Computed values

compound & space group & case & method & min. optical phonon freq. at Γ (imag. as negative) [cm⁻¹] \\
\hline
rhombohedral Pb$_3$SnS$_4$ & R$\bar{3}$m, no. 166 & at 2 GPa & PBEsol & 43.60 \\